Ir2O12S3 (#148) by DFT-HSE06 → calculated smallest direct gap 3.98 eV, calculated band gap in the presence of spin-orbit coupling 3.84 eV, calculated density 5.19 g cm⁻³, formation energy ΔEcp relative to the most competing phases -80 meV/atom
Te3Th (#11), (0 0 1) surface by r²SCAN+D4 → surface energy 0.12 J m-2
ordered Ni4In1.5Ga0.5N (#11), (2 0 -1) surface, ISPIN = 1 by DFT-r2SCAN → work function 4.31 eV
ordered Na0.5Li0.5ScTe2 (#164), (10-13) surface by r²SCAN+rVV10 → surface energy 0.51 J m-2
ordered Sn0.1Si0.9 (#4), (1 0 1) surface by DFT-r2SCAN → surface energy 1.26 J m-2
RuOsAl2Si (I4mm) by DFT-r2SCAN → G 147 GPa, modulus of elasticity 362 GPa
Ca2GaN4P (#82) by DFT-HSE06 → calculated smallest direct gap 5.31 eV, calculated band gap in the presence of spin-orbit coupling 5.03 eV
GdH6K2Li (#225), (1 1 1) surface by DFT-r2SCAN → E_vac − E_VBM 4.61 eV
H2STa4Zr (#129) by DFT-r2SCAN → heat of formation -0.48 eV atom⁻¹
ordered Ta0.5Nb0.5O2F (#59) by r²SCAN+rVV10 → net spin moment 0.00 μB/atom
ordered CdTe0.5S0.5 (#160) by r²SCAN+rVV10 → calculated density 5.40 g cm⁻³, formation energy ΔEcp relative to the most competing phases 52 meV/atom, cohesion energy 2.66 eV atom⁻¹
Hf4Pd16Sc2Si7 (#123), C interstitial (C_i) by DFT (LDA) → binding energy (BE) of one additional C atom 1.69 eV, partial atomic volume of a single added C atom -0.4 Å^3, difference in total cell magnetic moment (with minus without one interstitial C atom) 0.00 Bohr magnetons